Calculated properties

Calculations on FeTaTe3 (No. 11) with r2SCAN+rVV10 yield a bulk modulus of 29 GPa. With r2SCAN meta-GGA, we obtain for V5GeSi2 (No. 69) a bulk modulus of 168 GPa. With r2SCAN+rVV10, we obtain for Na2ZnGeO4 (No. 7) a bulk modulus of 79 GPa. Calculations on AcSnO (No. 129) with r2SCAN meta-GGA yield a bulk modulus of 60 GPa. Calculations on Nb2Cr2C3 (No. 12) with r2SCAN meta-GGA yield a bulk modulus of 229 GPa. With r2SCAN meta-GGA, we obtain for Lu2MgS4 (Fd-3m) a bulk modulus of 70 GPa. Calculations on PmAgSb2 (No. 129) with r2SCAN+rVV10 yield a bulk modulus of 73 GPa. With r2SCAN meta-GGA, we obtain for HfTa3C4 (No. 221) a bulk modulus of 316 GPa. With r2SCAN meta-GGA, we obtain for Sc2SiS (R-3m) a bulk modulus of 86 GPa. Calculations on Sr5Ta4O15 (No. 165) with r2SCAN meta-GGA yield a bulk modulus of 136 GPa. Calculations on ZnNiTe3O8 (No. 5) with r2SCAN+U yield a bulk modulus of 56 GPa. Calculations on FePd15Cu4 (No. 123) with r2SCAN meta-GGA yield a bulk modulus of 180 GPa. Calculations on Bi3InTe4 (No. 166) with r2SCAN+rVV10 yield a bulk modulus of 34 GPa. With r2SCAN meta-GGA, we obtain for Hf15WO32 (No. 1) a bulk modulus of 229 GPa. With r2SCAN+rVV10, we obtain for ReAl31Sb8As24 (No. 160) a bulk modulus of 72 GPa. With r2SCAN meta-GGA, we obtain for Nb4VNi4P4 (No. 87) a bulk modulus of 230 GPa. With r2SCAN meta-GGA, we obtain for MgNi4O6 (No. 63) a bulk modulus of 197 GPa. With r2SCAN meta-GGA, we obtain for Al3BC (P63/mmc) a bulk modulus of 153 GPa. With r2SCAN meta-GGA, we obtain for Y16Ru15SbO48 (No. 2) a bulk modulus of 202 GPa. Calculations on TiSn(BO3)2 (R-3) with r2SCAN+rVV10 yield a bulk modulus of 125 GPa. Calculations on AgZn2AlSe4 (No. 82) with r2SCAN+rVV10 yield a bulk modulus of 66 GPa. Calculations on K3NaSe2 (No. 72) with r2SCAN+rVV10 yield a bulk modulus of 15 GPa. Calculations on Ba2Pd5Au12 (No. 166) with r2SCAN meta-GGA yield a bulk modulus of 117 GPa. With r2SCAN meta-GGA, we obtain for zincospiroffite (Zn2Te3O8) a bulk modulus of 47 GPa.